Pb3SnSe2S2 (Pmm2, orthorhombic), 1/1 SL by PBEsol → frequency of the highest optical mode at Γ in the computed cell 196.1 cm^-1
CdHfPd2 (Fm-3m) by PBEsol → average DOS within approximately ±0.4 eV of the Fermi level 0.575 states/eV per atom
zirconium digermanide (Cmcm, orthorhombic) by r²SCAN → average DOS within approximately ±0.4 eV of the Fermi level 0.278 states/eV per atom
CrB-type YGe (Cmcm) by LDA → average DOS within approximately ±0.4 eV of the Fermi level 0.533 states/eV per atom